Simulation summary

- Cu2AuNi [R3m]: r²SCAN (remark: without LO-TO splitting) highest zone-center phonon frequency 263 cm⁻¹
- NiPtIr2 [I-4m2], (001) in-plane biaxial strain of +1.5%: r²SCAN (remark: without LO-TO splitting) highest zone-center phonon frequency 218 cm⁻¹
- LiO2Cl [C2/c]: MACE-MPA-0 (machine-learned potential) (remark: without LO-TO splitting) highest zone-center phonon frequency 796 cm⁻¹
- In4NAs3 [Amm2], (001) in-plane biaxial strain of -0.75%: GGA-PBEsol (remark: without LO-TO splitting) highest zone-center phonon frequency 435 cm⁻¹
- IrCsO2 [P-3m1]: r2SCAN+D3(BJ)-ATM (remark: without LO-TO splitting) highest zone-center phonon frequency 490 cm⁻¹
- Zr4N2SbS [P-6m2]: GGA-PBEsol (remark: without LO-TO splitting) highest zone-center phonon frequency 518 cm⁻¹
- TiCa6O8 [Fm-3m]: PET-OMat-S (machine-learned potential) (remark: without LO-TO splitting) highest zone-center phonon frequency 557 cm⁻¹
- Ba2C2Te [C2/m]: WC (remark: without LO-TO splitting) highest zone-center phonon frequency 1822 cm⁻¹